Calculations on Ga<sub>Sn</sub> in triclinic HfSnPt<sub>2</sub>Se<sub>8</sub> (space group P-1, triclinic) (1/4 substitution) with HISS yield a density of states within about 0.4 eV of the Fermi level of 0.109 states/eV per atom.
With BEEF-vdW, we obtain for tetragonal MoMn<sub>2</sub>Ga (space group P4/mmm, tetragonal) a density of states within about 0.4 eV of the Fermi level of 0.961 states/eV per atom, a spin polarisation near the Fermi level of -35.24 % and a largest spin moment on one atom of 0.445 μB.
With GGA-PBEsol, we obtain for monoclinic Ta<sub>3</sub>Nb<sub>5</sub>C<sub>4</sub>N<sub>4</sub> (space group Cm, monoclinic) a density of states within about 0.4 eV of the Fermi level of 0.389 states/eV per atom.
With rMS-RPBEl, we obtain for Sn substituting for Ta (site 2 of 2) in 6R-TaSe2 (space group R3m) (1 in 8) a density of states within about 0.4 eV of the Fermi level of 0.475 states/eV per atom.
Calculations on Ag substituting for Au in Pt6AuGa (space group P4/mmm) (1 in 4) with r2SCAN meta-GGA yield a density of states within about 0.4 eV of the Fermi level of 0.811 states/eV per atom.
With r2SCAN meta-GGA, we obtain for triclinic Sr<sub>2</sub>ZrTaO<sub>6</sub> (space group P-1, triclinic) a density of states within about 0.4 eV of the Fermi level of 0.228 states/eV per atom.
With r2SCAN meta-GGA, we obtain for Au<sub>Mo</sub> in trigonal Mo<sub>2</sub>C (space group P-31m, trigonal) (doped with 16.7% gold) a density of states within about 0.4 eV of the Fermi level of 0.488 states/eV per atom.
Calculations on tetragonal Sc<sub>4</sub>GeSe<sub>3</sub> (space group I4/mmm, tetragonal) with HISS yield a density of states within about 0.4 eV of the Fermi level of 0.316 states/eV per atom.
Calculations on Pb<sub>Mg</sub> in rhombohedral Mg<sub>2</sub>AuZn<sub>3</sub> (space group R-3m, rhombohedral) (doped with 25% lead) with OFR2 yield a density of states within about 0.4 eV of the Fermi level of 0.296 states/eV per atom.
With GGA-PBEsol, we obtain for neutral Co<sub>Pt</sub> in tetragonal Co<sub>2</sub>PtNi (space group P4/mmm, tetragonal) (32-site supercell) a density of states within about 0.4 eV of the Fermi level of 1.139 states/eV per atom, a spin polarisation near the Fermi level of -60.65 %, a net spin moment of the cell of 38.23 μB and a largest spin moment on one atom of 1.803 μB.
With HSE06 hybrid DFT, we obtain for neutral Cu<sub>Ga</sub> (site 3 of 3) in monoclinic ZrCu<sub>6</sub>Ga<sub>6</sub> (space group C2/m, monoclinic) (26-site supercell) a density of states within about 0.4 eV of the Fermi level of 0.230 states/eV per atom.
With MVS, we obtain for orthorhombic CsUTiTe<sub>5</sub> (space group Pmma, orthorhombic) a density of states within about 0.4 eV of the Fermi level of 0.413 states/eV per atom, a spin polarisation near the Fermi level of 27.88 % and a largest spin moment on one atom of 2.485 μB.
Calculations on Pd<sub>Cu</sub> in hexagonal LaCu<sub>2</sub>Al<sub>3</sub> (space group P6/mmm, hexagonal) (1/18 substitution) with HSE06 hybrid DFT yield a density of states within about 0.4 eV of the Fermi level of 0.244 states/eV per atom.
With GGA-PBEsol, we obtain for Au substituting for Zn (next to 4 Ca and 4 Sr) in SrCa3Zn2 (space group P4mm) (1 in 8) a density of states within about 0.4 eV of the Fermi level of 0.829 states/eV per atom.
Calculations on Zn substituting for Fe in V3Fe (space group Pm-3n) (1 in 8) with HSE06 hybrid DFT yield a density of states within about 0.4 eV of the Fermi level of 0.498 states/eV per atom.
With HSE06 hybrid DFT, we obtain for La4SiAs2Se (space group P2/m) (remark: doubtful: the average over energy may be far from the value at the Fermi level itself, and can even change the other way) a density of states within about 0.4 eV of the Fermi level of 0.179 states/eV per atom.
Calculations on neutral H<sub>i</sub> in tetragonal MnTi<sub>2</sub>O<sub>4</sub> (space group I4<sub>1</sub>/amd, tetragonal) (28-site supercell) with AM05 yield a density of states within about 0.4 eV of the Fermi level of 0.445 states/eV per atom, a spin polarisation near the Fermi level of -30.41 %, a net spin moment of the cell of 14.83 μB and a largest spin moment on one atom of 4.115 μB.
Calculations on Re<sub>Nb</sub> in alpha-NbPd<sub>3</sub> (1/9 substitution) with r2SCAN+SOC yield a density of states within about 0.4 eV of the Fermi level of 0.517 states/eV per atom.
Calculations on P<sub>C</sub> (next to 3 Ta and 3 V) in rhombohedral TaNbVC<sub>2</sub> (space group R3m, rhombohedral) (1/14 substitution) with r2SCAN meta-GGA yield a density of states within about 0.4 eV of the Fermi level of 0.454 states/eV per atom.
With r2SCAN meta-GGA, we obtain for Al<sub>Ni</sub> (site 3 of 4) in rhombohedral Fe<sub>2</sub>CoNi<sub>4</sub> (space group R3m, rhombohedral) (doped with 25% aluminum) a density of states within about 0.4 eV of the Fermi level of 0.881 states/eV per atom, a spin polarisation near the Fermi level of -63.37 %, a net spin moment of the cell of 8.919 μB and a largest spin moment on one atom of 2.891 μB.
Calculations on W substituting for Nb (site 3 of 4) in Nb2CN (space group P3m1) (25% W) with HISS yield a density of states within about 0.4 eV of the Fermi level of 0.285 states/eV per atom.
With TASK, we obtain for tetragonal Hf<sub>2</sub>Pd<sub>9</sub>Sn (space group P4/mmm, tetragonal) a density of states within about 0.4 eV of the Fermi level of 0.149 states/eV per atom.
With GGA-PBEsol, we obtain for orthorhombic Ag<sub>14</sub>SnGe (space group Amm2, orthorhombic) a density of states within about 0.4 eV of the Fermi level of 0.294 states/eV per atom.
Calculations on Si substituting for P in NiAs-type AlP (space group P63/mmc) (6.25% Si) with MGGAC yield a density of states within about 0.4 eV of the Fermi level of 0.153 states/eV per atom.
With r2SCAN meta-GGA, we obtain for Ru<sub>Fe</sub> in orthorhombic Fe<sub>2</sub>PtNi<sub>5</sub> (space group Cmmm, orthorhombic) (doped with 12.5% ruthenium) a density of states within about 0.4 eV of the Fermi level of 0.597 states/eV per atom, a spin polarisation near the Fermi level of -52.91 %, a net spin moment of the cell of 40.22 μB and a largest spin moment on one atom of 3.382 μB.
Calculations on V substituting for Ni in B2 NiAl (space group Pm-3m) (1 in 16) with vdW-DF yield a density of states within about 0.4 eV of the Fermi level of 0.544 states/eV per atom.
Calculations on Sn<sub>Bi</sub> (site 2 of 2) in rhombohedral Bi<sub>3</sub>Se<sub>4</sub> (space group R-3m, rhombohedral) (1/12 substitution) with DFT-LDA yield a density of states within about 0.4 eV of the Fermi level of 0.318 states/eV per atom.
With N12, we obtain for neutral V<sub>As</sub> (4-fold site) in tetragonal La<sub>2</sub>Ir<sub>4</sub>CuAs<sub>3</sub> (space group P-4m2, tetragonal) (40-site supercell) a density of states within about 0.4 eV of the Fermi level of 0.546 states/eV per atom.
With HSE06 hybrid DFT, we obtain for Ti substituting for Zr (13-fold site) in Zr6Sn2O (space group P4/mnc) (1 in 24) a density of states within about 0.4 eV of the Fermi level of 0.488 states/eV per atom.
Calculations on Fe6Co3PtNi2 (space group P4/mmm) with HSE06 hybrid DFT yield a density of states within about 0.4 eV of the Fermi level of 0.283 states/eV per atom, a spin polarisation near the Fermi level of -23.51 % and a largest spin moment on one atom of 3.364 μB.
Calculations on Ga<sub>B</sub> (site 1 of 3) in tetragonal BaYB<sub>12</sub> (space group P4/mmm, tetragonal) (1/24 substitution) with HSE06 hybrid DFT yield a density of states within about 0.4 eV of the Fermi level of 0.066 states/eV per atom.
With vdW-DF3-opt2, we obtain for orthorhombic V<sub>3</sub>TeSe (space group Cmcm, orthorhombic) a density of states within about 0.4 eV of the Fermi level of 0.781 states/eV per atom.